Simulation summary

## non-crystalline Ga-Zn oxide of metal composition Ga:Zn = 5:1, Zn atom (neighbours O at 1.91, 1.93, 2.00 and 2.03 Å; nearest metal Ga at 2.84 Å; 2.54 Å from the defect) at an O vacancy (charge +2; the missing O was bonded to 3 Ga and 1 Zn; nearest metals Ga at 1.9 Å, Ga at 2.3 Å, Zn at 2.5 Å, Ga at 2.8 Å and Ga at 3.0 Å)
r2SCAN ΔSCF results
remark: not checked against measurements; a learned potential made the glass; includes a lasting rearrangement of the glass; without the cell's charged background, about 0.2 eV higher per unit of positive charge
Zn 2p BE shift vs. mean Zn BE of the defect-free film: -0.15 eV

## non-crystalline Ga-Zn oxide of metal composition Ga:Zn = 1:5, Zn atom (with a share of the trapped electrons; neighbours O at 1.98, 2.07 and 2.09 Å; nearest metal Zn at 2.54 Å; 1.74 Å from the defect) at an O vacancy (charge 0; the missing O was bonded to 4 Zn; nearest metals Zn at 1.3 Å, Zn at 1.7 Å, Zn at 1.8 Å, Zn at 2.9 Å and Zn at 3.5 Å)
r2SCAN ΔSCF results
remark: not checked against measurements; a learned potential made the glass
Zn 2p BE shift vs. mean Zn BE of the defect-free film: -0.12 eV

## non-crystalline In-Zn oxide of metal composition In:Zn = 1:3, Zn atom (with a share of the trapped electrons; neighbours O at 1.97, 2.04 and 2.36 Å; nearest metal Zn at 2.51 Å; 1.59 Å from the defect) at an O vacancy with one H 2.2 Å away (charge -1; as H on metal; the missing O was bonded to 1 In and 3 Zn; the metals nearest to the vacant site are Zn at 1.6 Å, In at 1.9 Å, Zn at 2.1 Å, Zn at 2.2 Å and Zn at 3.2 Å)
LAK ΔSCF on r2SCAN geometries results
remark: not checked against measurements; a learned potential made the glass; the structure isn't a minimum in HSE06; it may ionize in a larger cell; metals trap two of the electrons, and in HSE06 such forms are almost never as stable as charge +1; without the cell's charged background, about 0.2 eV higher per unit of positive charge
Zn 2p BE shift vs. mean Zn BE of the defect-free film: 0.19 eV

## amorphous Al2O3/amorphous InGaZnO4 heterostructure, Zn atom (bonded to 4 O at 1.98 to 2.17 Å and 1 F at 2.19 Å; bonded to the added F; 7.0 Å into the amorphous InGaZnO4 from the other interface) at an O vacancy with added F (charge +1; 6.3 Å into the amorphous InGaZnO4 from the interface) in a stack
r2SCAN ΔSCF on HSE06 geometries results
remark: atoms' shifts narrowly missed their lab check; one small model of the interface
Zn 2p binding energy shift with respect to the same atom without the defect: 0.51 eV

## amorphous In-Ga-Zn oxide (In:Ga:Zn = 2:1:2), Zn atom (with a share of the trapped electrons; neighbours O at 1.91, 2.03, 2.18 and 2.34 Å; nearest metal Zn at 2.44 Å; 2.59 Å from the defect) at interstitial H (charge -1; as a hydroxyl; nearest metals Zn at 2.6 Å, In at 2.6 Å, In at 2.9 Å, In at 2.9 Å and In at 3.0 Å)
HSE06 ΔSCF on r2SCAN geometries results
remark: not checked against measurements; a learned potential made the glass; it may ionize in a larger cell; metals trap two of the electrons, and in HSE06 such forms are almost never as stable as charge +1; without the cell's charged background, about 0.2 eV higher per unit of positive charge
Zn 2p BE shift vs. mean Zn BE of the defect-free film: -0.84 eV

## amorphous In-Ga-Zn oxide (In:Ga:Zn = 2:3:1), Zn atom (neighbours O at 1.91, 1.95, 2.10, 2.11 and 2.45 Å; nearest metal Ga at 2.93 Å; 3.05 Å from the defect) at interstitial H (charge +1; as a hydroxyl; nearest metals Ga at 2.5 Å, In at 2.7 Å, In at 2.9 Å, Zn at 3.1 Å and Ga at 3.1 Å)
HSE06 ΔSCF on r2SCAN geometries results
remark: not checked against measurements; a learned potential made the glass; without the cell's charged background, about 0.2 eV higher per unit of positive charge
Zn 2p BE shift vs. mean Zn BE of the defect-free film: -0.13 eV

## amorphous SiO2 on amorphous InGaZnO4 (model 2), Zn atom (bonded to 4 O at 1.89 to 2.08 Å and 1 F at 2.18 Å; bonded to the added F; 6.6 Å into the amorphous InGaZnO4 from the interface) at Sn on Ga's site with added F (charge 0; 5.0 Å into the amorphous InGaZnO4 from the interface) in a stack
HSE06 ΔSCF results
remark: atoms' shifts narrowly missed their lab check; one small model of the interface
Zn 2p binding energy shift with respect to the same atom without the defect: -0.25 eV

## a-In–Ga–Zn–O with cation ratio In:Ga:Zn = 2:1:3, Zn atom (neighbours O at 1.96, 2.04, 2.04 and 2.05 Å; nearest metal In at 3.07 Å; 2.5 Å from the defect) at interstitial H (charge +1; as a hydroxyl; nearest metals Zn at 2.5 Å, Zn at 2.5 Å, Zn at 2.6 Å, In at 2.7 Å and In at 3.2 Å)
HSE06 ΔSCF on r2SCAN geometries results
remark: not checked against measurements; a learned potential made the glass; includes a lasting rearrangement of the glass; without the cell's charged background, about 0.2 eV higher per unit of positive charge
Zn 2p BE shift vs. mean Zn BE of the defect-free film: 0.62 eV

## zinc blende GaP in F-43m, phosphorus-site nitrogen neighboring gallium-site zinc (N_{P}–Zn_{Ga}), charge -1, atom: Zn with 1 N at 2.13 Å and 3 P at 2.41 Å, part of the defect
HSE06 ΔSCF on r2SCAN geometries results
remark: such values missed their lab check, which had only other elements; one k-point can split like atoms by about 0.3 eV
Zn 2p binding energy minus that of zinc substituting for gallium in charge state -1: 0.15 eV

## amorphous In-Ga-Zn oxide (In:Ga:Zn = 2:1:1), Zn atom (neighbours O at 1.90, 1.97 and 2.02 Å; H at 1.64 Å; nearest metal Zn at 2.72 Å; 1.64 Å from the defect) at an O vacancy with one H 2.3 Å away (charge -1; as H on metal; the missing O was bonded to 1 In, 1 Ga and 1 Zn; the metals nearest to the vacant site are Ga at 1.6 Å, In at 1.8 Å, Zn at 2.6 Å, Zn at 2.9 Å and Ga at 3.4 Å)
HSE06 ΔSCF on r2SCAN geometries results
remark: not checked against measurements; a learned potential made the glass; metals trap two of the electrons, and in HSE06 such forms are almost never as stable as charge +1; without the cell's charged background, about 0.2 eV higher per unit of positive charge
Zn 2p BE shift vs. mean Zn BE of the defect-free film: -0.53 eV

## a-In–Ga–Zn–O with cation ratio In:Ga:Zn = 1:1:2, Zn atom (neighbours O at 1.89, 1.96, 2.00 and 2.11 Å; nearest metal Zn at 3.19 Å; 2.59 Å from the defect) at interstitial H (charge +1; as a hydroxyl; nearest metals Zn at 2.4 Å, Zn at 2.6 Å, Ga at 2.6 Å, In at 2.8 Å and Ga at 2.8 Å)
HSE06 ΔSCF on r2SCAN geometries results
remark: not checked against measurements; a learned potential made the glass; without the cell's charged background, about 0.2 eV higher per unit of positive charge
Zn 2p BE shift vs. mean Zn BE of the defect-free film: 0.09 eV

## a-In–Ga–Zn–O with cation ratio In:Ga:Zn = 1:3:2, Zn atom (neighbours O at 1.90, 1.93, 1.98 and 2.10 Å; nearest metal Ga at 2.81 Å), quenched sample no. 6, free of defects
HSE06 ΔSCF on r2SCAN geometries results
remark: not checked against measurements; a learned potential made the glass
Zn 2p BE shift vs. mean Zn BE of the defect-free film: 0.03 eV

## a-In–Ga–Zn–O with cation ratio In:Ga:Zn = 3:1:2, Zn atom (with a share of the trapped electrons; neighbours O at 2.05, 2.11, 2.11 and 2.33 Å; nearest metal Ga at 2.41 Å; 5.27 Å from the defect) at interstitial H (charge -1; as a hydroxyl; nearest metals Ga at 2.3 Å, In at 2.6 Å, In at 2.8 Å, In at 2.8 Å and Ga at 3.0 Å)
HSE06 ΔSCF on r2SCAN geometries results
remark: not checked against measurements; a learned potential made the glass; it may ionize in a larger cell; metals trap two of the electrons, and in HSE06 such forms are almost never as stable as charge +1; without the cell's charged background, about 0.2 eV higher per unit of positive charge
Zn 2p BE shift vs. mean Zn BE of the defect-free film: -0.48 eV

## amorphous In-Zn oxide (In:Zn = 1:2), Zn atom (with a share of the trapped electrons; neighbours O at 2.01, 2.04 and 2.04 Å; nearest metal Zn at 2.45 Å; 1.74 Å from the defect) at an O vacancy holding one H (charge -1; as H on metal; the missing O was bonded to 4 Zn; nearest metals Zn at 1.7 Å, Zn at 1.7 Å, Zn at 1.9 Å, Zn at 2.3 Å and Zn at 3.2 Å)
r2SCAN ΔSCF results
remark: not checked against measurements; a learned potential made the glass; it may ionize in a larger cell; metals trap two of the electrons, and in HSE06 such forms are almost never as stable as charge +1; without the cell's charged background, about 0.2 eV higher per unit of positive charge
Zn 2p BE shift vs. mean Zn BE of the defect-free film: -0.04 eV

## a-In–Ga–Zn–O with cation ratio In:Ga:Zn = 1:4:1, Zn atom (with a share of the trapped electrons; neighbours O at 1.89, 1.95 and 2.09 Å; nearest metal In at 2.61 Å; 3.49 Å from the defect) at interstitial H (charge -1; as a hydroxyl; nearest metals Ga at 2.3 Å, Ga at 2.5 Å, Ga at 2.5 Å, Ga at 2.9 Å and In at 3.3 Å)
r2SCAN ΔSCF results
remark: not checked against measurements; a learned potential made the glass; metals trap two of the electrons, and in HSE06 such forms are almost never as stable as charge +1; includes a lasting rearrangement of the glass; without the cell's charged background, about 0.2 eV higher per unit of positive charge
Zn 2p BE shift vs. mean Zn BE of the defect-free film: -0.36 eV

## amorphous HfO2 on amorphous InGaZn4O7, Zn atom (bonded to 4 O at 1.86 to 2.18 Å; 2.7 Å from the defect's centre; 2.6 Å into the amorphous InGaZn4O7 from the interface) at an O vacancy (charge +2; 2.7 Å into the amorphous InGaZn4O7 from the interface) in a stack
PBEsol ΔSCF on HSE06 geometries results
remark: atoms' shifts narrowly missed their lab check; one small model of the interface; includes a wider rearrangement of the stack
Zn 2p binding energy shift with respect to the same atom without the defect: 0.50 eV
initial-state component of the Zn 2p CLS vs. the same atom in the defect-free cell: 0.58 eV
Zn 2p chemical shift due to final-state effects, relative to the same atom in the defect-free system: -0.08 eV

## non-crystalline Ga-Zn oxide of metal composition Ga:Zn = 2:1, Zn atom (neighbours O at 1.85, 1.85 and 1.95 Å; nearest metal Zn at 2.96 Å; 2.29 Å from the defect) at an O vacancy (charge +2; the missing O was bonded to 2 Ga and 1 Zn; nearest metals Ga at 2.3 Å, Zn at 2.3 Å, Ga at 2.4 Å, Ga at 3.1 Å and Ga at 3.4 Å)
HSE06 ΔSCF on r2SCAN geometries results
remark: not checked against measurements; a learned potential made the glass; without the cell's charged background, about 0.2 eV higher per unit of positive charge
Zn 2p BE shift vs. mean Zn BE of the defect-free film: 0.27 eV

## a-In–Ga–Zn–O with cation ratio In:Ga:Zn = 1:1:4, nearest metal to an H on metal at an O vacancy holding one H (charge -1; with two electrons trapped on metals)
LAK ΔSCF on r2SCAN geometries results
remark: not checked against measurements; a learned potential made the glass; without the cell's charged background, about 0.2 eV higher per unit of positive charge; most sites may ionize in a larger cell; some sites include a lasting rearrangement of the glass; most sites are probably less stable than at charge +1
Zn 2p XPS binding energy shift from the zinc average of the defect-free film, mean of the 3 sites coordinated to 2 O and 1 H: 0.30 eV
Zn 2p XPS binding energy shift from the zinc average of the defect-free film, mean of the 12 sites coordinated to 3 O and 1 H: 0.07 eV

## amorphous Al2O3/amorphous InGaZn4O7 heterostructure, Zn atom (bonded to 3 O at 1.95 to 2.15 Å and 1 C at 2.13 Å; bonded to the added C; 2.0 Å into the amorphous InGaZn4O7 from the interface) at C on O's site with added H (charge 0; spin moment 1 μB; 1.4 Å into the amorphous InGaZn4O7 from the interface) in a stack
HSE06 ΔSCF results
remark: atoms' shifts narrowly missed their lab check; one small model of the interface; the mean of any spin-split line; includes a wider rearrangement of the stack; atoms move off their sites
Zn 2p chemical shift from the average binding energy in the bulk-like region of the amorphous InGaZn4O7 in the absence of the defect: 0.12 eV

## non-crystalline In-Zn oxide of metal composition In:Zn = 2:1, Zn atom (neighbours O at 1.89, 1.96 and 1.97 Å; H at 1.73 Å; nearest metal In at 2.98 Å; 1.73 Å from the defect) at interstitial H (charge -1; as H on metal; nearest metals Zn at 1.7 Å, In at 2.1 Å, In at 2.2 Å, In at 3.0 Å and In at 3.0 Å)
r2SCAN ΔSCF results
remark: not checked against measurements; a learned potential made the glass; usually not the lowest form at this charge; without the cell's charged background, about 0.2 eV higher per unit of positive charge
Zn 2p BE shift vs. mean Zn BE of the defect-free film: 0.00 eV

## cubic GaAs, gallium-site silicon neighboring gallium-site zinc (Si_{Ga}–Zn_{Ga}), charge 0, atom: Zn with 4 As at 2.43 to 2.48 Å, part of the defect
PBEsol ΔSCF on r2SCAN geometries results
remark: such values missed their lab check, which had only other elements; one k-point can split like atoms by about 0.3 eV
Zn 2p binding energy minus that of zinc substituting for gallium in charge state -1: 0.27 eV

## a-In–Ga–Zn–O with cation ratio In:Ga:Zn = 1:2:1, Zn atom (neighbours O at 1.98, 2.01, 2.10 and 2.38 Å; H at 1.78 Å; nearest metal Ga at 3.11 Å; 1.78 Å from the defect) at an O vacancy with one H 2.3 Å away (charge -1; as H on metal; the missing O was bonded to 1 In, 2 Ga and 1 Zn; the metals nearest to the vacant site are Ga at 1.6 Å, In at 1.7 Å, Ga at 2.5 Å, Zn at 2.6 Å and In at 3.7 Å)
HSE06 ΔSCF on r2SCAN geometries results
remark: not checked against measurements; a learned potential made the glass; metals trap two of the electrons, and in HSE06 such forms are almost never as stable as charge +1; without the cell's charged background, about 0.2 eV higher per unit of positive charge
Zn 2p BE shift vs. mean Zn BE of the defect-free film: 0.19 eV